Calculated properties

[hybrid DFT (HSE06)] MgZr₆N [P1̄], neutral Mg_Zr defect (12-fold site), periodic cell with 24 atoms: DOS within ~0.4 eV of EF = 0.658 states/eV per atom
[r2SCAN+SOC] Ba₃Sc₂O₇ [I4/mmm], neutral Liᵢ defect, periodic cell with 60 atoms (remark: doubtful: a missing or small moment may come from starting with too little spin, or none): DOS within ~0.4 eV of EF = 0.906 states/eV per atom